Computed values

## B1 zinc(II) oxide, Na-on-Zn substitution (Na_Zn), 1 in 27
HSE06 results
remark: doubtful: it includes the strain energy of another functional's geometry
substitutional energy: 1.77 eV